First-principles data

Crystal  System  Theory  Remark  Nearest-neighbor distance from the molecule's Mo to surface Pt [Å]  Nearest-neighbor distance from the molecule's C to surface Pt [Å]  Largest relative Mo–C bond length change (elongation) in the adsorbed molecule [%]  net Bader charge of the adsorbed molecule [e]
clean Pt(111)  bis(ethylbenzene)molybdenum adsorbed, 1.07 nm² cell  r2SCAN+rVV10  crowded by its periodic images; the adsorbed molecule has a nearly broken bond  2.60  2.08  57  0.67